Simulation summary

r2SCAN run on Ti6Mo5Ni [Cmmm] finished: width of hyperbolic range = 0.00 eV, mean interband ε2 from 800 to 2500 nm = 62
r2SCAN run on Ti4MnBe3 [P4/mmm] finished: mean Bader basin volume (Ti) = 11.3 Å³, mean Bader basin volume (Mn) = 16.9 Å³, mean Bader basin volume (Be) = 13.4 Å³